Computed values

rev-vdW-DF2 run on H2O* dissociation to OH* + H* on CH2CHCH2/Rh(211) with 2.8 CH2CHCH2 species/nm², cell cross-section 1.07 nm^2 (remark: not checked against measurements) finished: reaction energy for separately adsorbed reactants and products = -0.24 eV
r2SCAN+rVV10 run on amorphous phase of Hf2Si2O5N2, reaction Hf-O + H2 → Hf-H + H-O of one molecule with one Hf-O bond, one representative reaction site, r(Hf–O) = 2.33 Å, first shell of attacked Hf: 5 O + 2 N, of leaving O: 1 Si + 2 Hf, at 87° and 108° from the O–Hf bond (remark: this method missed its lab check on reaction energies; a learned potential made the glass; other bonds change too; the search is unsure in glasses with a metal; the attacked bond doesn't fully break) finished: reaction energy relative to the gas-phase molecule and the pristine glass (negative = exothermic) = 1.13 eV
r2SCAN+rVV10//rev-vdW-DF2 run on the reaction MoH2Cp2* + H* → MoHCp2* + H2* on Si-terminated Mo5Si3(110) (remark: this method puts whole depositions too far uphill) finished: reaction energy for separately adsorbed reactants and products = 0.26 eV
rev-vdW-DF2 run on SiCl2CH3(ads) → CH3(ads) + SiCl2(ads) on mixed-terminated (Si/Ti) Ti5Si3(0001) (remark: not checked against measurements; the program warned about an electronic state) finished: reaction energy for separately adsorbed reactants and products = -0.53 eV
rev-vdW-DF2 run on reaction Ni(cyclo[CCHCHCHCH])(CH2CHCH2)* → Ni(CH2CHCH2)* + cyclo[CCHCHCHCH]* on Ni/Si-terminated NiSi(010) (axes b < a < c) (remark: this method puts whole depositions too far uphill; an adsorbate's ring lies on the surface, and has nearly left its metal) finished: reaction energy for separately adsorbed reactants and products = -0.80 eV
r2SCAN+rVV10 run on amorphous phase of Si2N2O, reaction Si-N + CH3OH → Si-OCH3 + H-N of one molecule with one Si-N bond, one typical site, r(Si–N) = 1.75 Å, CN of attacked Si = 1 O + 3 N, CN of leaving N = 3 Si, θ(Si–N–Si) = 87°, 134° from the reacting bond (remark: this method missed its lab check on reaction energies; a learned potential made the glass; other bonds change too; the attacked bond doesn't fully break) finished: reaction energy relative to the gas-phase molecule and the pristine glass (negative = exothermic) = 1.77 eV
RPBE//rev-vdW-DF2 run on Si2H6(ads) → 2 SiH3(ads) on Mo(110) with 7.1 preadsorbed F atoms per nm², cell cross-section 1.12 nm^2 (remark: not checked against measurements; the layer rearranges into a higher form than its reference, and a lower one may exist; an adsorbate has partly split; an adsorbed state may be short-lived; it may split as it lands) finished: reaction energy for separately adsorbed reactants and products = 0.48 eV
rev-vdW-DF2 run on SiH* dissociation to H* and Si* on the Pt(111) surface (remark: not checked against measurements) finished: reaction energy for separately adsorbed reactants and products = -0.02 eV